formula	symmetry	theory	E_form [eV/atom]	lab value
Ba2FeNbO6	P4/mmm	r²SCAN	-2.83	-
YRbCs2Cl6	Fm-3m	r²SCAN+rVV10	-2.51	-
Tl2ScInCl6	Fm-3m	r²SCAN	-1.60	-
HgF2·2H2O	C2/m	optB86b-vdW	-1.18	-
ordered Ba0.5Sr0.5Pt	Pmma	PBEsol	-0.74	-
Ba3Sc2O6	I4/mmm	r²SCAN	-3.33	-
ReTlO4	I41/a	r²SCAN+rVV10	-1.66	-
LuSiI	P-3m1	r²SCAN+rVV10	-1.04	-
CoCuSmCaO6	Cm	r²SCAN	-2.10	-
cristobalite-type BPO4	I-4	HSE06	-2.42	-
TlCl	Cmcm	optB86b-vdW	-1.13	TlCl (Pm-3m): formation enthalpy -48.6 kcal/mol, or -1.05 eV/atom (298 K)
Cu2K2PTe	Pmmn	r²SCAN+rVV10	-0.49	-
BiLiSb2	P4/mmm	PBEsol	-0.18	-
ThSbTe	P4/nmm	vdW-DF-cx	-1.07	-
BiSrLi	P4/nmm	HSE06	-0.96	-
SrMgPd	Pnma	r²SCAN	-0.54	-
ThAgTeF3	R3m	r²SCAN	-2.73	-
antiperovskite PbSr3N	-	r²SCAN	-0.76	-
Sn4CaLi	P4/mmm	r²SCAN	-0.33	-
ZnN2H6I2	Fmm2	HSE06+D3	-0.55	-
LiNa2ICl4	C2/m	r²SCAN+rVV10	-1.63	-
AgTiO5As	P21/c	r²SCAN	-1.88	-
MnAgSb	P4/nmm	r²SCAN	-0.06	-
ordered Cs0.5Rb0.5F	Pmmn	r²SCAN	-2.85	-
PdTaRbAs2	P3m1	r²SCAN+rVV10	-0.46	-
Cd(HCO2)(OH)	Pmn21	r²SCAN	-1.08	-
BeOs4ReW2B2	P2/m	r²SCAN	-0.18	-
WNbLiO6	R3	r²SCAN	-2.57	-
NaRbTe	Pnma	r²SCAN+rVV10	-1.21	-
NbScO3F2	Pc	r²SCAN	-3.51	-
Th2HgN2Te2	P-4m2	HSE06	-1.45	-
BiKOSe	P4/nmm	HSE06	-0.97	-